| formula | space group | case | functional | result |
|---|---|---|---|---|
| SnGe3 | #160 | neutral point defect Sn_i, Ge-rich case, periodic cell with 32 atoms | DFT (PBEsol) | ΔE_f 1.70 eV |
| Ti2Pt2In | #127 | - | PBEsol+DMFT | calculated electronic band gap 0.00 eV |
| NbTi3O8 | C2/m | In substituting for Ti (site 1 of 2), 1 in 12 | r2SCAN meta-GGA | substitution energy E_sub 3.99 eV |
| cesium tetrachloroferrate(III) | #62 | - | r2SCAN+rVV10 | maximum site-projected spin moment 3.885 μB |
| niobium oxide arsenate | #85 | (100) facet, 16.5 Å thick | HSE12+SOC | E_vac − E_CBM 4.68 eV |
| Y3AuZn2 | P-3m1 | (10-10) surface, 13.0 Å film | DFT (PBEsol) | workfunction 3.45 eV |
| Ba2Ag | #139 | (101) facet, 11.7 Å thick | HSEsol+SOC | calculated electronic band gap 0.00 eV |
| TaRh2Zn | #139 | (100) facet, 10.2 Å thick | HISS+SOC | N(E) within ~0.2 eV of E_F 0.451 states/eV per atom |